In the lab, Zr6CoAl2 (P-62m) shows a density of 6.08 g/cm³ (β1-K2UF6 type, X-ray density, X-ray powder diffraction). DFT-PBEsol gives hexagonal Zr6CoAl2 (space group P-62m) a crystal density of 6.24 g/cm3 and a total DOS at the Fermi energy of 1.23 per eV per atom. DFT-r2SCAN predicts that NaInO (space group Cmcm) has a crystal density of 4.97 g/cm3, a ΔE vs. competing phases of 59 meV per atom, an energy of cohesion of 3.39 eV atom⁻¹ and a total DOS at the Fermi energy of 0.10 per eV per atom. DFT-PBEsol predicts that cubic Lu3ScPd4 (space group Im-3m) has a crystal density of 10.91 g/cm3 and a total DOS at the Fermi energy of 0.56 per eV per atom. DFT-r2SCAN predicts that orthorhombic MgGa2 (space group Cmcm) has a crystal density of 4.98 g/cm3, a ΔE vs. competing phases of 97 meV per atom, an energy of cohesion of 2.51 eV atom⁻¹ and a total DOS at the Fermi energy of 0.33 per eV per atom. r²SCAN+rVV10 predicts that CsAg2TaSe4 (space group Ama2) (no spin) has a crystal density of 5.74 g/cm3 and an energy of cohesion of 4.08 eV atom⁻¹. DFT-r2SCAN gives Na6OS2 (space group R-3) a crystal density of 1.93 g/cm3 and an energy of cohesion of 2.84 eV atom⁻¹. r²SCAN+rVV10 predicts that trigonal Ti2CBr2 (space group P-3m1) has a crystal density of 5.19 g/cm3, a ΔE vs. competing phases of -33 meV per atom, an energy of cohesion of 5.38 eV atom⁻¹ and a total DOS at the Fermi energy of 0.24 per eV per atom. DFT-r2SCAN predicts that monoclinic Ba3UO6 (space group P21/c) has a crystal density of 6.68 g/cm3, a ΔE vs. competing phases of -40 meV per atom and an energy of cohesion of 6.15 eV atom⁻¹. DFT-r2SCAN predicts that tetragonal BaIrSn3 (space group I4mm) has a crystal density of 8.55 g/cm3, a ΔE vs. competing phases of -38 meV per atom, an energy of cohesion of 4.37 eV atom⁻¹ and a total DOS at the Fermi energy of 0.34 per eV per atom. r²SCAN+rVV10 predicts that Ba2YPO6 (space group Fm-3m) has a crystal density of 6.37 g/cm3, a ΔE vs. competing phases of 251 meV per atom and an energy of cohesion of 6.06 eV atom⁻¹. DFT-PBE gives NaLaSnI3Br3 (space group P3) a crystal density of 4.13 g/cm3, a ΔE vs. competing phases of 65 meV per atom and an energy of cohesion of 3.14 eV atom⁻¹. r²SCAN+rVV10 predicts that LiSCN (space group Pmmn) has a crystal density of 1.83 g/cm3, a ΔE vs. competing phases of 168 meV per atom and an energy of cohesion of 4.71 eV atom⁻¹. DFT-r2SCAN predicts that CaPd2Si2 (space group I4/mmm) has a crystal density of 5.91 g/cm3, a ΔE vs. competing phases of -55 meV per atom, an energy of cohesion of 4.74 eV atom⁻¹ and a total DOS at the Fermi energy of 0.51 per eV per atom. DFT-r2SCAN predicts that hexagonal YThScGa6 (space group P-6m2) has a crystal density of 6.98 g/cm3, a ΔE vs. competing phases of 44 meV per atom, an energy of cohesion of 4.13 eV atom⁻¹ and a total DOS at the Fermi energy of 0.38 per eV per atom. r²SCAN+rVV10 gives NaPbBi (space group P-6m2) a crystal density of 8.14 g/cm3, an energy of cohesion of 2.31 eV atom⁻¹ and a total DOS at the Fermi energy of 0.712 per eV per atom. r²SCAN+rVV10 gives PbGeF4 (space group P4/nmm) a crystal density of 6.85 g/cm3 and an energy of cohesion of 4.19 eV atom⁻¹.